crystal; space group; case; functional; remark; result
InGaZnO4; P2/m, #10; defect pair of a N-on-O substitution and a Si-on-Ga substitution, Ga and Zn ordered in rows, charge +1, spin 1/2, on the O site with 2 Ga and 2 Zn at a mean 2.03 Å, about C1 symmetry, nucleus: N with 1 Si at 1.76 Å, 1 Ga at 1.99 Å and 1 Zn at 2.04 Å, part of the defect and with the most spin; hybrid DFT (HSE06); -; PAW-sphere p spin population of the atom 0.544 electrons
alpha-quartz SiO2; P3221; vacancy of Si, charge -3, spin 1/2, about C1 symmetry, nucleus: O with 1 Si at 1.61 Å, with the most spin; hybrid DFT (HSE06); HSE06, which gave the structure, may spread the hole too far; PAW-sphere p spin population of the atom 0.554 electrons
beta-Si3N4; P6_3/m, #176; interstitial Ta atom, charge +1, spin 1, about S6 symmetry, nucleus: N with 3 Si at 1.73 to 1.74 Å, 3.29 Å from the atom with the most spin, mean of 6 alike; hybrid DFT (HSE06); -; PAW-sphere p spin population of the atom 0.008 electrons
monoclinic HfO2; P21/c; Sn on Hf's site, charge +1, spin 1/2, about C1 symmetry, nucleus: O with 1 Sn at 2.16 Å and 2 Hf at 2.17 to 2.24 Å, with the most spin; hybrid DFT (HSE06); -; PAW-sphere p spin population of the atom 0.640 electrons
monoclinic ZrO2; P21/c; Al on Zr's site, charge 0, spin 1/2, about C1 symmetry, nucleus: O with 1 Al at 1.86 Å and 2 Zr at 2.04 to 2.16 Å, 2.68 Å from the atom with the most spin; hybrid DFT (HSE06); a lower, rearranged state exists; PAW-sphere p spin population of the atom 0.026 electrons
corundum (Al2O3); -; Fe-on-Al substitution, charge -1, spin 2, about C1 symmetry, nucleus: O with 3 Al at 1.80 to 1.92 Å and 1 Fe at 2.00 Å, 2.0 Å from the atom with the most spin; hybrid DFT (HSE06); -; PAW-sphere p spin population of the atom 0.031 electrons
anatase (TiO2); -; N-on-O substitution, charge 0, spin 1/2, about C2v symmetry, nucleus: Ti with 5 O at 1.92 to 2.00 Å and 1 N at 1.98 Å, 1.98 Å from the atom with the most spin, mean of 2 alike; hybrid DFT (HSE06); this charge is never the stable one; "PAW-sphere p spin population of the atom -0.002 electrons; Nd↑ − Nd↓ in the atom's PAW sphere -0.021 electrons"
B4 ZnO; -; defect pair of an Al-on-Zn substitution and a Zn vacancy, charge +1, spin 1, about Cs symmetry, nucleus: O with 4 Zn at 1.95 to 1.98 Å, 3.03 Å from the atom with the most spin, mean of 2 alike; hybrid DFT (HSE06); -; PAW-sphere p spin population of the atom 0.027 electrons